Relaxed structures from a DFT study of interstitial C near the interface of amorphous HfO2 on amorphous InGaZn4O7

They can include metastable forms and reference structures, such as a clean host or a free molecule. Learned potentials proposed many of the starting structures, and made any amorphous part.

A periodic cell (CGa11Hf40In11O157Zn44, charge +1, net moment 1 μB), relaxed in HSE06:
264
Lattice="11 0 0 0 11 0 0 0 26.5684" pbc="T T T"
Zn 10.061 1.006 0.183
O 0.013 6.93 0.477
O 3.104 6.404 0.554
In 1.546 2.573 0.858
O 9.826 9.17 0.911
O 2.074 9.954 0.929
O 6.783 9.096 1.006
Zn 7.293 7.204 1.058
C 9.554 10.3 1.125
O 6.206 5.6 1.244
Zn 2.973 8.326 1.253
O 5.239 0.153 1.54
Zn 5.509 2.081 1.485
O 1.443 4.534 1.462
O 10.66 1.991 1.879
In 7.471 10.911 1.868
Zn 3.268 0.021 2.032
Zn 4.361 5.74 1.975
Zn 10.117 7.216 2.112
O 7.508 1.894 2.421
O 2.53 1.804 2.515
O 4.99 3.636 2.496
Zn 5.514 9.063 2.552
Zn 6.803 4.429 2.696
O 8.814 4.356 2.717
O 4.198 7.751 2.749
Ga 9.166 2.596 2.814
O 8.351 7.263 2.804
Zn 1.374 5.191 3.243
Zn 0.809 1.866 3.638
O 3.295 5.496 3.715
O 0.009 6.484 3.723
O 6.87 9.987 3.709
In 3.53 3.254 3.847
O 3.848 10.506 3.898
O 10.159 9.22 4.005
In 8.819 5.752 4.28
O 1.535 3.539 4.438
Zn 8.215 8.723 4.412
Zn 5.548 0.229 4.47
O 9.844 1.921 4.461
Ga 3.597 7.178 4.466
O 6.879 4.903 4.628
O 2.095 8.361 4.586
Zn 10.046 10.987 4.737
Ga 0.294 7.991 4.786
O 4.874 2.111 5.016
O 1.189 0.366 5.069
Ga 2.618 10.068 5.144
Zn 6.233 3.389 5.551
O 8.117 7.237 5.712
O 4.933 7.47 5.669
O 9.864 4.961 5.925
Zn 0.856 4.676 5.966
Zn 9.444 3.049 6.139
Zn 6.35 6.188 6.136
O 8.809 10.495 6.139
O 5.894 10.911 6.415
O 2.118 6.003 6.495
Ga 1.103 1.369 6.649
O 10.935 7.934 6.581
O 7.644 2.453 6.741
Zn 4.561 1.35 6.805
Zn 5.246 9.028 6.796
O 3.264 9.675 6.838
O 5.247 4.548 6.93
Ga 7.571 0.546 6.965
O 0.308 2.974 6.951
O 2.753 1.232 7.433
In 9.339 6.599 7.372
Zn 10.071 9.586 7.359
Zn 3.569 5.274 7.537
O 0.107 0.25 7.722
Zn 1.741 7.495 7.707
O 7.533 5.548 8.019
O 6.257 8.356 8.366
O 5.179 2.05 8.518
In 6.491 3.693 8.467
Ga 2.589 10.459 8.46
Zn 0.572 3.904 8.745
O 10.63 5.614 8.744
O 7.629 0.279 8.764
O 9.308 8.406 8.758
O 1.423 9.046 8.847
O 3.433 6.88 8.92
O 2.529 4.133 8.975
Zn 3.243 2.346 9.243
Ga 0.205 0.917 9.446
Zn 4.564 8.352 9.492
Zn 5.682 0.553 9.626
O 4.138 10.253 9.587
In 6.685 6.469 9.665
O 1.998 0.743 9.844
O 10.645 2.58 9.826
In 7.629 9.357 9.818
O 5.319 4.89 10.068
In 10.877 8.937 10.287
Zn 8.222 1.356 10.443
O 7.336 3.125 10.414
O 10.075 10.864 10.378
In 3.278 5.494 10.494
Ga 10.242 5.929 10.488
O 8.396 6.112 10.898
O 6.02 8.008 10.879
O 4.051 2.066 11.047
O 0.482 7.141 11.083
O 6.858 10.996 11.096
Zn 5.552 3.324 11.382
O 8.89 8.872 11.489
In 3.316 10.971 11.539
Zn 8.412 4.254 11.639
O 10.414 4.55 11.713
Zn 10.763 2.619 11.786
O 1.588 9.809 11.945
O 2.291 4.589 12.115
O 3.696 6.902 12.101
Zn 2.038 7.959 12.161
Zn 9.408 10.615 12.242
O 9.074 1.591 12.292
Zn 2.752 2.659 12.427
Zn 8.295 7.388 12.559
Ga 5.144 7.947 12.611
O 4.698 9.738 12.6
Zn 6.366 10.777 12.95
O 1.022 1.834 12.992
Zn 0.57 5.436 13.07
O 5.151 4 13.177
O 6.539 7.013 13.426
O 3.734 0.947 13.463
O 8.197 4.09 13.569
Zn 3.496 5.11 13.632
Zn 1.052 10.862 13.698
O 6.558 1.609 13.789
O 1.404 7.112 13.779
Ga 8.285 2.262 13.87
O 9.566 6.655 13.871
O 10.216 9.967 13.868
Zn 6.503 5.067 13.983
Zn 10.762 8.116 14.314
O 7.187 9.58 14.272
O 2.977 3.2 14.425
O 10.961 4.263 14.638
Zn 4.085 10.267 14.612
Hf 4.828 2.228 14.679
O 4.535 8.197 14.719
O 2.204 9.726 14.897
Hf 1.159 2.688 14.999
O 9.341 1.521 15.177
Hf 9.311 5.25 15.333
Hf 2.597 7.707 15.41
Hf 8.762 10.318 15.362
O 3.138 5.756 15.45
Hf 6.537 7.829 15.513
O 0.999 0.856 15.618
O 7.306 5.879 15.607
O 4.796 0.685 16.023
O 5.161 3.769 16.033
O 0.67 7.956 16.146
O 8.501 8.332 16.089
O 8.253 3.753 16.245
O 7.563 0.47 16.523
O 10.263 9.996 16.614
O 1.883 3.29 16.822
Hf 1.33 10.263 16.855
O 5.447 6.563 17.006
O 5.906 9.099 16.986
Hf 3.445 4.603 17.104
O 9.864 6.014 17.119
Hf 8.792 2.044 17.219
O 2.924 8.742 17.19
Hf 6.655 4.707 17.366
Hf 10.116 8.028 17.428
Hf 5.891 0.059 17.649
O 2.004 0.648 18.094
O 10.324 3.483 18.056
Hf 4.522 7.924 18.16
O 10.224 1.017 18.291
O 7.315 2.861 18.329
O 3.051 6.196 18.303
Hf 0.982 2.26 18.52
O 4.952 4.24 18.485
O 0.341 9.38 18.637
O 7.755 5.816 18.757
O 8.789 8.652 18.886
O 7.58 0.282 18.974
O 4.774 9.867 18.955
O 5.154 1.461 19.199
O 2.404 3.754 19.215
Hf 9.641 5.065 19.165
O 0.399 6.825 19.32
Hf 9.44 10.574 19.562
O 5.712 7.407 19.784
Hf 1.946 5.652 20.04
Hf 4.269 3.183 20.062
Hf 7.746 7.599 20.214
Hf 7.295 1.965 20.279
Hf 1.141 8.739 20.329
O 8.73 3.614 20.38
O 0.732 1.941 20.533
O 2.848 7.553 20.601
Hf 4.443 10.939 20.567
O 0.036 4.627 20.707
O 2.494 10.246 20.685
O 9.064 1.102 20.824
O 9.101 6.367 20.894
O 10.974 10.319 21.049
O 5.988 3.382 21.082
O 3.69 4.98 21.137
O 3.434 1.621 21.225
O 8.466 9.491 21.267
O 6.264 0.498 21.403
Hf 10.108 2.693 21.539
Hf 4.792 7.358 21.609
Hf 1.675 0.676 21.912
O 4.876 9.405 21.854
O 0.095 7.938 22.006
O 6.84 7.914 22.092
O 1.536 5.898 22.251
Hf 10.358 5.857 22.392
O 5.819 5.861 22.6
Hf 6.808 9.97 22.58
O 7.95 2.507 22.666
O 1.882 3.178 22.909
Hf 6.638 4.063 22.917
Hf 10.084 9.853 22.885
O 10.902 1.151 22.955
Hf 3.078 4.633 23.054
O 1.498 9.735 23.149
O 10.415 3.888 23.189
O 3.711 7.382 23.336
O 8.389 5.471 23.408
Hf 1.694 7.704 23.393
O 8.415 10.857 23.535
O 4.736 3.463 23.578
O 9.032 8.182 23.682
O 2.357 0.944 23.922
Hf 7.233 7.077 24.027
O 5.838 0.665 24.243
Hf 0.691 2.473 24.434
O 0.112 6.632 24.372
O 6.311 8.96 24.43
Hf 7.755 1.482 24.546
O 2.604 5.655 24.736
Hf 4.095 1.896 24.807
Zn 9.232 4.12 24.844
O 7.29 3.566 24.925
O 10.742 9.72 24.94
O 9.59 2.027 25.208
O 5.744 6.14 25.168
O 2.148 8.286 25.283
Hf 4.032 7.118 25.398
Hf 1.89 10.368 25.361
Hf 10.014 7.932 25.484
O 2.482 3.001 25.58
O 3.826 0.068 25.748
O 0.067 4.068 25.714
O 8.255 7.096 25.899
Hf 5.706 10.206 25.979
O 0.886 1.037 26.076
Zn 6.04 4.448 26.195
O 7.428 0.414 26.314
O 5.122 2.718 26.306
Hf 1.268 5.559 26.305
O 4.534 8.625 26.525

A periodic cell (CGa11Hf40In11O157Zn44), relaxed in HSE06:
264
Lattice="11 0 0 0 11 0 0 0 26.5684" pbc="T T T"
O 4.505 8.663 0.097
O 0.001 6.866 0.489
Zn 10.411 2.019 0.571
In 2.713 2.789 0.647
O 3.049 6.488 0.555
O 10.687 10.917 0.648
O 9.743 8.977 0.777
O 6.854 9.136 0.923
Zn 7.321 7.209 1.065
C 9.76 10.225 1.069
O 2.084 9.953 1.201
O 6.175 5.601 1.258
Zn 5.742 1.923 1.396
O 1.63 4.398 1.355
Zn 3.003 8.317 1.386
O 5.155 0.055 1.583
In 7.805 10.845 1.803
Zn 4.391 5.906 1.947
Zn 10.177 7.478 2.149
Zn 3.3 0.056 2.251
O 4.971 3.494 2.354
O 2.54 1.855 2.539
Zn 5.584 9.175 2.478
O 7.408 1.767 2.572
Ga 9.157 2.527 2.552
O 8.695 4.273 2.735
Zn 6.722 4.367 2.7
O 8.367 7.258 2.8
O 4.308 7.812 2.813
Zn 1.46 5.183 3.109
Zn 0.884 1.996 3.588
O 0.103 6.467 3.643
O 7.003 9.999 3.641
O 3.389 5.517 3.661
In 3.638 3.291 3.874
O 10.244 9.141 3.93
O 3.952 10.559 4.042
O 10.011 1.885 4.249
In 8.825 5.723 4.204
Zn 5.734 0.297 4.385
O 1.63 3.618 4.412
Zn 8.252 8.688 4.373
Ga 3.679 7.177 4.494
O 6.841 4.937 4.612
O 2.175 8.359 4.587
Zn 10.165 10.945 4.632
Ga 0.382 7.932 4.762
O 4.966 2.139 5.016
O 1.252 0.338 5.066
Ga 2.682 10.055 5.204
Zn 6.348 3.385 5.564
O 8.178 7.219 5.691
O 4.98 7.45 5.728
O 9.911 4.946 5.846
Zn 0.904 4.711 5.916
Zn 9.542 3.007 5.98
O 8.933 10.518 6.08
Zn 6.404 6.177 6.152
O 5.989 10.906 6.371
O 2.189 6.015 6.465
Ga 1.162 1.341 6.637
O 0.003 7.915 6.555
O 7.762 2.428 6.665
Zn 4.636 1.325 6.77
Zn 5.322 9.046 6.782
Ga 7.67 0.534 6.926
O 0.372 2.958 6.884
O 5.286 4.514 6.944
O 3.305 9.605 6.891
In 9.39 6.577 7.33
Zn 10.14 9.572 7.322
O 2.823 1.198 7.415
Zn 3.615 5.266 7.533
O 0.179 0.229 7.729
Zn 1.844 7.528 7.676
O 7.561 5.546 8.001
O 6.306 8.362 8.367
O 5.234 2.025 8.502
In 6.516 3.691 8.485
Ga 2.633 10.449 8.478
O 7.692 0.269 8.733
Zn 0.604 3.873 8.695
O 10.64 5.569 8.711
O 9.359 8.404 8.727
O 3.487 6.863 8.908
O 1.468 9.035 8.86
O 2.562 4.119 8.963
Zn 3.297 2.336 9.226
Ga 0.247 0.9 9.449
Zn 4.604 8.343 9.497
Zn 5.731 0.535 9.615
O 4.18 10.245 9.603
In 6.716 6.471 9.651
O 2.042 0.743 9.842
O 10.678 2.566 9.805
In 7.68 9.351 9.799
O 5.358 4.881 10.081
In 10.905 8.923 10.273
Zn 8.269 1.335 10.431
O 7.361 3.1 10.411
O 10.113 10.86 10.39
In 3.305 5.486 10.495
Ga 10.272 5.902 10.457
O 8.428 6.099 10.872
O 6.064 8.003 10.877
O 4.078 2.065 11.044
O 0.507 7.116 11.047
O 6.901 10.979 11.084
Zn 5.573 3.309 11.4
O 8.932 8.86 11.475
In 3.343 10.959 11.544
Zn 8.433 4.245 11.623
O 10.433 4.53 11.692
Zn 10.771 2.599 11.773
O 1.603 9.801 11.94
O 3.711 6.936 12.04
O 2.32 4.58 12.12
Zn 2.041 7.946 12.151
O 9.089 1.566 12.297
Zn 9.445 10.591 12.266
Zn 2.753 2.636 12.419
Zn 8.316 7.379 12.536
Ga 5.162 7.939 12.609
O 4.737 9.739 12.603
O 1.024 1.809 12.975
Zn 6.408 10.763 12.952
Zn 0.566 5.41 13.07
O 5.145 3.983 13.198
O 6.57 7.011 13.406
O 3.732 0.932 13.459
O 8.182 4.064 13.538
Zn 3.47 5.043 13.689
Zn 1.063 10.829 13.704
O 6.551 1.596 13.792
O 9.573 6.622 13.843
O 1.417 7.077 13.76
Ga 8.283 2.236 13.871
Zn 6.5 5.075 13.949
O 10.223 9.925 13.903
Zn 10.763 8.065 14.348
O 7.216 9.572 14.295
O 2.953 3.159 14.425
O 10.936 4.216 14.616
Zn 4.09 10.242 14.602
Hf 4.816 2.214 14.694
O 4.553 8.155 14.687
O 2.213 9.686 14.883
Hf 1.132 2.64 15.001
O 9.338 1.503 15.185
Hf 9.276 5.214 15.299
Hf 2.614 7.673 15.393
Hf 8.795 10.253 15.428
O 3.116 5.716 15.49
Hf 6.559 7.821 15.523
O 0.981 0.799 15.596
O 7.267 5.856 15.59
O 4.79 0.655 16.012
O 5.095 3.728 16.083
O 0.684 7.889 16.14
O 8.514 8.29 16.113
O 8.189 3.725 16.205
O 7.582 0.419 16.567
O 10.289 9.92 16.709
O 1.837 3.269 16.82
Hf 1.346 10.202 16.873
O 5.431 6.551 17.023
O 5.905 9.081 16.997
O 9.803 5.958 17.058
O 2.962 8.717 17.145
Hf 8.769 2.052 17.201
Hf 3.394 4.581 17.176
Hf 6.617 4.7 17.372
Hf 10.207 7.917 17.524
Hf 5.864 0.037 17.655
O 10.268 3.453 18.046
O 1.959 0.651 18.053
Hf 4.511 7.906 18.179
O 10.162 0.985 18.295
O 7.28 2.838 18.315
O 3.015 6.197 18.359
Hf 0.926 2.24 18.513
O 4.922 4.253 18.542
O 7.727 5.8 18.737
O 0.523 9.205 18.664
O 8.821 8.617 18.925
O 7.468 0.252 19.027
O 4.751 9.866 18.96
O 5.096 1.492 19.228
O 2.36 3.76 19.216
Hf 9.614 5.062 19.16
O 0.203 6.571 19.159
Hf 9.334 10.579 19.561
O 5.667 7.396 19.824
Hf 4.216 3.231 20.144
Hf 1.856 5.652 20.081
Hf 7.242 1.987 20.272
Hf 7.703 7.614 20.257
O 8.686 3.601 20.406
O 0.666 1.932 20.502
Hf 1.211 8.93 20.508
O 2.463 10.473 20.529
O 2.766 7.554 20.625
Hf 4.441 10.982 20.569
O 8.98 1.123 20.84
O 10.979 4.616 20.768
O 9.003 6.34 20.934
O 10.819 10.369 20.983
O 5.977 3.422 21.1
O 3.568 4.922 21.248
O 8.361 9.501 21.286
O 3.487 1.654 21.385
O 6.237 0.54 21.463
Hf 10.07 2.705 21.565
Hf 4.721 7.353 21.658
O 4.831 9.43 21.826
Hf 1.639 0.773 21.943
O 10.967 7.915 22.026
O 6.762 7.925 22.135
O 1.463 5.915 22.311
Hf 10.294 5.869 22.422
Hf 6.728 9.98 22.632
O 1.681 3.056 22.726
O 5.75 5.873 22.655
O 1.489 9.684 22.668
O 7.927 2.539 22.789
Hf 10.019 9.856 22.848
O 10.819 1.133 22.963
Hf 6.564 4.056 22.955
O 10.336 3.903 23.24
Hf 2.863 4.527 23.193
O 3.64 7.55 23.341
O 4.672 3.442 23.544
O 8.283 5.454 23.456
Hf 1.599 7.799 23.452
O 8.349 10.838 23.615
O 8.899 8.233 23.744
O 2.211 0.886 24.011
Hf 7.128 7.075 24.065
O 5.748 0.671 24.25
O 0.029 6.643 24.397
Hf 0.606 2.5 24.454
O 6.162 8.957 24.489
Hf 7.809 1.494 24.63
Hf 4.029 1.748 24.58
O 2.483 5.895 24.713
O 10.879 9.622 24.774
Zn 9.116 4.204 24.874
O 7.154 3.528 25.049
O 2.49 3.376 25.077
O 5.607 6.16 25.207
O 9.627 1.975 25.289
O 2.188 8.562 25.271
Hf 3.965 7.275 25.388
Hf 9.921 7.917 25.507
O 10.913 4.106 25.745
O 3.705 0.129 25.856
O 8.202 6.955 25.884
Hf 1.696 10.482 25.857
Hf 5.616 10.248 26.077
Zn 5.895 4.468 26.219
O 1.203 1.555 26.314
Hf 1.199 5.528 26.284
O 7.169 0.653 26.421
O 4.678 2.689 26.372
